DFT results

We ran PBEsol0 on tetragonal Pb2TiSnO6 in P4mm (+2% uniaxial strain along [110]) and found that its calculated E_g (direct) is 4.196 eV.
When rhombohedral NaInSe2 in R-3m (-1.2% uniaxial strain along [1-100]) is calculated with DFT (PBEsol), the calculated E_g (direct) is 1.189 eV.
We ran HSE06@PBE on tetragonal ordered In0.25Ga0.25Al0.5Sb in P-4m2 (+1% uniaxial strain along [110]) and found that its calculated E_g (direct) is 0.867 eV.
We ran vdW-DF on Sr2HfSnO6 in I4/m (-2% uniaxial strain along [110]) and found that its calculated E_g (direct) is 4.054 eV.
We ran DFT (PBEsol) on LuYO3 in P3m1 (remark: doubtful) and found that its calculated E_g (direct) is 4.407 eV.
We ran DFT (PBEsol) on tetragonal Bi2O2Se in I4/mmm (-2.4% uniaxial strain along [001], other dimensions held) and found that its calculated E_g (direct) is 1.463 eV.
Measurements on unstrained ZnS (zincblende, F-43m) find a band gap of 3.66 eV (300 K, direct). When zinc-blende ZnS in F-43m (-1.6% uniaxial strain along [110]) is calculated with HSE06@PBE, the calculated E_g (direct) is 3.096 eV.
When trigonal InGa5P6 in P3m1 (+5.4% shear strain between [1-100] and [11-20]) is calculated with PBE0@PBE, the calculated E_g (direct) is 2.131 eV.